{"compound": "Cs3VO(CO3)(O2)2", "space_group": "Cm, No. 8", "method": "HSE06", "calculated least direct gap [eV]": 4.21}
{"compound": "SnP2Se6", "space_group": "R3, No. 146", "method": "HSE06", "calculated band gap [eV]": 1.18}